DFT results

With r²SCAN, we obtain for Na3RuO5 in P3121 a mean electron effective mass of 38.00 m_e. With r²SCAN, we obtain for tetragonal Ir1 Rh4 Sc5 in P4/mmm a permittivity at 633 nm (ε1) of -7.5 and a permittivity at 633 nm (ε2) of 11. Calculations on monoclinic Ag1 Se2 Y1 in Cm with r²SCAN yield an energy above hull of 35 meV/atom, a cohesive energy of 4.41 eV/atom and a density of 6.00 g/cm³. Experiment gives Ag1 Se2 Y1 (orthorhombic, AgErSe2 type, P212121) a density of 5.79 g/cm³ (X-ray density). Calculations on rhombohedral CoCmO3 in R-3c with r²SCAN+U yield a mean Bader basin volume (Co) of 7.0 Å³, a mean Bader basin volume (Cm) of 15.7 Å³ and a mean Bader basin volume (O) of 10.4 Å³. With r²SCAN, we obtain for tetragonal Al4 Ga5 in I4/mmm an interband ε2 (3 eV) of 4.6 and an interband ε2 (5 eV) of 0.88. With r²SCAN, we obtain for CeHS in P63/mmc a mean Bader charge (Ce) of 1.85 e, a mean Bader charge (H) of -0.59 e and a mean Bader charge (S) of -1.26 e. Calculations on monoclinic Ho2 Li3 Nd1 Se6 in C2/m with r²SCAN yield a hole mass (normal to the ab plane) of 0.35 m_e, a hole mass (along b) of 1.9 m_e and a hole mass (along a) of 1.9 m_e. With r²SCAN, we obtain for tetragonal Li2 Sn5 in P4/mbm a states at the Fermi level of 0.38 per eV per atom.